Computed values

r2SCAN+U run on BaCuInF₇ (space group C2/c) finished: bulk modulus K = 54 GPa